Formula  Case  Theory  Seebeck coefficient at 900 K and a carrier concentration of 1e+18 cm⁻³ [μV K⁻¹]  Seebeck coefficient at 900 K and a carrier concentration of 1e+19 cm⁻³ [μV K⁻¹]  Seebeck coefficient at 900 K and a carrier concentration of 1e+20 cm⁻³ [μV K⁻¹]  Seebeck coefficient at 900 K and a carrier concentration of 1e+21 cm⁻³ [μV K⁻¹]
MgAgAs-type HoAuSn  positive charge carriers (holes)  HSE06  -2  28  171  80